compound	system	method	remark	result
a Si dangling bond (backed by two O and one Si) near the interface of SiO2 on Si(001) (model 2)	0.9 Å into the amorphous SiO2 from interface 1, total charge -1, reaction: Si-H + H in a bond of the channel → bare Si + H2	HISS	one path at one site in one model; the bonds that change differ from those named; an end point may not be fully relaxed; more than one step, with one saddle converged; the same calculation in HSE06 missed its lab check	energy of the transition state relative to the neutral dangling bond alone, H2 in the gas and an electron at the conduction edge of Si 1.42 eV
atomic F adsorbed on GaAs(110), with one OH on each top Ga and one H on each top As	coverage 0.74 per nm²	r²SCAN+rVV10	a self-trapped state could be lower; the gap nearly closes, so it's sensitive to the cell and method; the surface is metastable, as it has a lower form; at best metastable, as a reacted form is lower in r2SCAN+rVV10; a bond of the surface opens	nonlocal dispersion contribution to the adsorption energy -0.04 eV; ΔZPVE upon adsorption 0.05 eV; top harmonic vibrational wavenumber of the adsorbate 572 cm^-1